According to rev-vdW-DF2, the band of the O-H stretch of OH bonded to Hf (the highest in wavenumber of 3 such; one mode per cell) at the reacting site after the step O-Hf(C5H5)(OH)2* + H2O → O-Hf(OH)3* + CpH (earlier: HfCp(NMe2)3 binds at O-H and loses NMe2 as HNMe2, then H2O replaces the grafted group's NMe2 with OH, releasing HNMe2 (twice)) on α-cristobalite SiO2(101) surface with 4.9 single silanol groups per nm² (computational cell 1.6 nm² in area) (remark: the product may have lower forms) has a mean length of the stretching bonds of 0.963 Å.